Simulation summary

crystal, case, method, remark, result
polar orthorhombic (Pca21) Hf0.5Zr0.5O2 with Sc on 12.5% of the cation sites and compensating vacancies on 3.12% of the O sites, "(111) film at 0% biaxial strain, one quasi-random Hf14Zr14Sc4O62 cell, uniform polarization reversal through the tetragonal structure", r2SCAN+rVV10, -, transition-state cell volume normalised by the number of cation sites 33.35 Å3; calculated electronic band gap (at the transition state) 4.30 eV
6-layer stack of BN in Ab Bc Ca Ab Ca Bc stacking, "bottom-up stacking notation, uppercase anions", LDA, not checked against measurements, lattice constant a (taken from the isolated layer and kept fixed) 2.489 Å; electrostatic potential of the top vacuum region relative to the bottom one 147.7 mV; 2D electric polarization along the upward surface normal 1.308 pC/m
"OH-terminated a-Al2O3, reconstructed, then dosed with HCl at 0.9 nm⁻²", "recoil ejection of AlCl from the surface, kick along the outward normal to the group fragment of 1 Al and 1 Cl as a whole, which has 4 Al-O bonds to the surface and whose Al lies 2.50 Å below the highest atom, 1.11 nm² cell at 0 K", r2SCAN+rVV10 on r2SCAN geometries, not checked against measurements; a learned potential made the glass, frozen-atom removal energy (to take neutral fragment of 1 Al and 1 Cl far away with every atom frozen) 12.71 eV
O vacancy with added H near the HfO2/GaN(0001) interface, "0.8 Å into amorphous HfO2 from interface 1 (Ga face, (0001), of GaN)", HSE06, one site in one model; the passivant doesn't stay bonded at the defect; this method missed its lab check, "isotropic hyperfine coupling constant A_iso of the 69Ga nucleus with the most spin density, charge state +2 1124.7 MHz"